Calculations on the reaction 1/2 H2(g) → H(surface) on diamond(111), with one H on each top C atom, after adsorbing 13.7 H per nm² (0.88 nm² supercell) with RPBE//r2SCAN+rVV10 (remark: r2SCAN+rVV10 missed its lab check on metals; a rebuilt layer, which a real surface needn't reach) yield a cumulative average reaction energy up to this coverage, starting from zero of -0.16 eV and a ΔEr averaged over the coverage interval starting at 9.1 nm⁻² and ending at this coverage of -1.09 eV.
With r2SCAN+rVV10, we obtain for the reaction H2O(g) → O(surface) + H2(g) on InP(110) surface carrying 8.2 adsorbed oxygen atoms per nm², with no adsorbates beforehand (1.47 nm² supercell) (remark: this method missed its lab check on metals; a rebuilt layer, which a real surface needn't reach) a cumulative average reaction energy up to this coverage, starting from zero of -0.62 eV.
With rev-vdW-DF2//r2SCAN+rVV10, we obtain for the reaction 1/2 I2(g) → I(surface) on I-adsorbed Rh(100) (θ = 3.5 I/nm², initially adsorbate-free surface) (1.15 nm² supercell) (remark: r2SCAN+rVV10 missed its lab check; r2SCAN+rVV10's magnetism here may be an artefact) a cumulative average reaction energy up to this coverage, starting from zero of -2.65 eV and a ΔEr averaged over the coverage interval starting at 0.9 nm⁻² and ending at this coverage of -2.63 eV.
Calculations on the reaction HCl(g) → Cl(surface) + 1/2 H2(g) on initially bare GaAs(110), after adsorbing 3.0 Cl per nm² (1.35 nm² cell) with RPBE//r2SCAN+rVV10 (remark: r2SCAN+rVV10 missed its lab check on metals; a rebuilt layer, which a real surface needn't reach) yield a cumulative average reaction energy up to this coverage, starting from zero of -0.66 eV.
With rev-vdW-DF2//r2SCAN+rVV10, we obtain for the reaction OH(surface) + HCl(g) → Cl(surface) + H2O(g) on GaN(0001), with OH on three in four of the top Ga atoms and H2O on the rest, after replacing 8.6 OH per nm² by Cl (1.05 nm² cell) (remark: not checked against measurements; a rebuilt layer, which a real surface needn't reach; the polar slab has an unscreened field; the starting surface has a lower form) a cumulative average reaction energy up to this coverage, starting from zero of -0.28 eV.
With RPA@PBEsol//r2SCAN+rVV10, we obtain for the reaction O(surface) + H2S(g) → S(surface) + H2O(g) on initially bare α-Al2O3(0001), after replacing 5.1 O per nm² by S (1.37 nm² supercell) (remark: not checked against measurements; a rebuilt layer, which a real surface needn't reach) a cumulative average reaction energy up to this coverage, starting from zero of 0.71 eV.
Calculations on the reaction 1/2 I2(g) → I(surface) on I-adsorbed Ru(10-10) (θ = 8.7 I/nm², initially adsorbate-free surface) (0.92 nm² supercell) with rev-vdW-DF2//r2SCAN+rVV10 (remark: r2SCAN+rVV10 missed its lab check; its electronic state is in doubt; r2SCAN+rVV10's magnetism here may be an artefact) yield a cumulative average reaction energy up to this coverage, starting from zero of -1.94 eV and a ΔEr averaged over the coverage interval starting at 6.5 nm⁻² and ending at this coverage of -0.87 eV.
With (RPA+rSE)@PBEsol//r2SCAN+rVV10, we obtain for the reaction O(surface) + 2 HF(g) → 2 F(surface) + H2O(g) on initially bare anatase TiO2(001), after replacing 3.1 O per nm² by 2 F each (1.28 nm² cell) (remark: not checked against measurements; rSE may overbind here; the starting surface has a lower form) a cumulative average reaction energy up to this coverage, starting from zero of -2.36 eV.
With rev-vdW-DF2//r2SCAN+rVV10, we obtain for the reaction 1/2 H2(g) → H(surface) on H-adsorbed Nb(110) (θ = 13.0 H/nm², initially adsorbate-free surface) (0.92 nm² supercell) (remark: r2SCAN+rVV10 missed its lab check) a cumulative average reaction energy up to this coverage, starting from zero of -0.91 eV and a ΔEr averaged over the coverage interval starting at 9.8 nm⁻² and ending at this coverage of -0.86 eV.
Calculations on the reaction 1/2 I2(g) → I(surface) on I-adsorbed W(110) (θ = 7.1 I/nm², initially adsorbate-free surface) (0.85 nm² supercell) with rev-vdW-DF2//r2SCAN+rVV10 (remark: r2SCAN+rVV10 missed its lab check) yield a cumulative average reaction energy up to this coverage, starting from zero of -2.10 eV and a ΔEr averaged over the coverage interval starting at 4.7 nm⁻² and ending at this coverage of -1.35 eV.
With r2SCAN+rVV10, we obtain for the reaction HF(g) → F(surface) + 1/2 H2(g) on initially bare Au(111), after adsorbing 13.7 F per nm² (0.87 nm² cell) (remark: this method missed its lab check; a rebuilt layer, which a real surface needn't reach) a cumulative average reaction energy up to this coverage, starting from zero of 1.03 eV.
Calculations on the reaction 1/2 Br2(g) → Br(surface) on Br-adsorbed Al(100) (θ = 9.4 Br/nm², initially adsorbate-free surface) (1.27 nm² supercell) with rev-vdW-DF2//r2SCAN+rVV10 (remark: r2SCAN+rVV10 missed its lab check; a rebuilt layer, which a real surface needn't reach) yield a cumulative average reaction energy up to this coverage, starting from zero of -1.83 eV and a ΔEr averaged over the coverage interval starting at 6.3 nm⁻² and ending at this coverage of -1.67 eV.
Calculations on the reaction O(g) → O(surface) on O/4H-SiC(11-20) at 7.5 O per nm², starting from the bare surface (1.07 nm² supercell) with RPBE//r2SCAN+rVV10 (remark: r2SCAN+rVV10 missed its lab check on metals; a rebuilt layer, which a real surface needn't reach) yield a cumulative average reaction energy up to this coverage, starting from zero of -6.75 eV.
Calculations on the reaction Br(g) → Br(surface) on ZrN(100) surface carrying 4.8 adsorbed bromine atoms per nm², with no adsorbates beforehand (0.84 nm² supercell) with rev-vdW-DF2//r2SCAN+rVV10 (remark: not checked against measurements) yield a cumulative average reaction energy up to this coverage, starting from zero of -3.84 eV.
Calculations on the reaction F(g) → F(surface) on F-adsorbed Ag(111) (θ = 1.2 F/nm², initially adsorbate-free surface) (0.86 nm² supercell) with rev-vdW-DF2//r2SCAN+rVV10 (remark: r2SCAN+rVV10 missed its lab check) yield a cumulative average reaction energy up to this coverage, starting from zero of -3.73 eV.
With RPBE//r2SCAN+rVV10, we obtain for the reaction O(g) → O(surface) on rearranged bare C54-TiSi2(001) carrying 15.3 adsorbed O per nm² (1.57 nm² supercell) (remark: not checked against measurements; a rebuilt layer, which a real surface needn't reach) a cumulative average reaction energy up to this coverage, starting from zero of -6.53 eV.
With RPBE//r2SCAN+rVV10, we obtain for the reaction H2S(g) → S(surface) + H2(g) on initially bare Si(100), with buckled dimers (p(2×2)), after adsorbing 6.8 S per nm² (1.18 nm² cell) (remark: r2SCAN+rVV10 missed its lab check on metals; a rebuilt layer, which a real surface needn't reach) a cumulative average reaction energy up to this coverage, starting from zero of -1.23 eV.